La3Fe2Sb6 (space group P2_1/m), (101) surface | DFT (r2SCAN) | surface energy 0.76 J/m2